DFT results

1L-WSe2, one impact of a neutral 50 eV Ar atom, incidence angle 0° from the normal, aiming point displaced 0.1 Å from the centre of the widest gap between the outermost atoms, closest approach of the incident line 1.81 Å to one topmost Se and 1.94 Å to another, substrate temperature 0 K
functional: r2SCAN molecular dynamics
remark: not checked against measurements; one trajectory, not a mean
kinetic energy of the transmitted Ar: 25.51 eV
share of its energy that the transmitted Ar keeps: 51.0 %
exit angle of the transmitted Ar (from the normal): 1 degrees
scattering angle of the transmitted Ar (from its incident direction): 1 degrees